According to the learned potential PET-MAD, at its own relaxed structure and not DFT's, W₃Os₃SiB₂ (P6̄2m, no. 189) has a volume in a learned potential, at its own relaxed structure of 12.60 Å³ per atom, a formation energy in a learned potential, at its own relaxed structures of -0.069 eV per atom and an energy above rivals in a learned potential, at its own relaxed structures of 197 meV per atom. According to the learned potential PET-OMATPES, at its own relaxed structure and not DFT's, KVO₂ (R3̄m, no. 166) has a volume in a learned potential, at its own relaxed structure of 12.31 Å³ per atom, a formation energy in a learned potential, at its own relaxed structures of -2.269 eV per atom and an energy above rivals in a learned potential, at its own relaxed structures of 44 meV per atom. At the the learned potential PET-OMATPES, at its own relaxed structure and not DFT's level, VCrSiP (P21/m) shows a volume in a learned potential, at its own relaxed structure of 13.12 Å³ per atom, a formation energy in a learned potential, at its own relaxed structures of -0.469 eV per atom and an energy above rivals in a learned potential, at its own relaxed structures of 156 meV per atom. At the the learned potential PET-OMATPES, at its own relaxed structure and not DFT's level, Hf₆V₇B₁₆ (Imm2, no. 44) shows a volume in a learned potential, at its own relaxed structure of 10.12 Å³ per atom, a formation energy in a learned potential, at its own relaxed structures of -0.859 eV per atom and an energy above rivals in a learned potential, at its own relaxed structures of 93 meV per atom.